Computed values

When tristrontium tungstate (No. 148) is calculated with hybrid DFT (HSE06), the theoretical minimum direct band gap is 4.78 eV.
When copper zinc silicon sulfide (No. 7) is calculated with an optimally tuned hybrid with spin-orbit coupling, the theoretical band-gap energy is 3.35 eV. Experimentally, Cu2ZnSiS4 (orthorhombic, wurtzite-derived, Pmn21) has a band gap of 3.04 eV.
We ran DFT (r2SCAN) on Fe2PrGeC (No. 63) and found that its ΔHf is -0.28 eV atom⁻¹.
When Zr3GeO8 (No. 121) is calculated with hybrid DFT (HSE06), the optical permittivity ε_opt is 4.49, the frequency of the lowest Γ-point optical mode is 129 cm⁻¹ and the top of the phonon spectrum at Γ with the LO–TO correction applied is 812 cm⁻¹.
We ran hybrid DFT (HSE06) on Au3SnBi2 (Cmcm) and found that its theoretical band-gap energy is 0.00 eV.
When the (11-20) facet of calcium orthotellurate (No. 148) is calculated with DFT (r2SCAN), the surface energy per unit area is 1.16 J/m^2.
We ran DFT (r2SCAN) on the (010) facet of InScTe3 (No. 36) and found that its surface energy per unit area is 0.03 J/m^2.
We ran hybrid DFT (HSE06) on Mg2WO5 (Cmcm) and found that its theoretical minimum direct band gap is 4.37 eV, its theoretical band gap including spin-orbit coupling is 3.98 eV, its volumetric mass density is 5.42 g/cm3 and its formation energy ΔEcp relative to the most competing phases is 55 meV per atom. Experimentally, Mg2WO5 (monoclinic) has a density of 5.6 g/cm³.
When Nd5Co2O12 (C2/m) is calculated with DFT (r2SCAN) (remark: 4f moments left out; the magnetic order is undecided), the net magnetic moment μ is 0.16 μB per atom.
When Fe2Mn13 (No. 12) (elements: metals) is calculated with DFT (r2SCAN), the lowest E_f (antisite pair) is -0.10 eV.
We ran r²SCANh on TlRbSe3 (No. 36) and found that its atomic volume is 32.3 Å³ per atom.
When the (041) facet of Zn5AuCa2 (No. 63) is calculated with DFT (r2SCAN) (remark: perhaps lowered by a distortion), the surface energy per unit area is 0.92 J/m^2.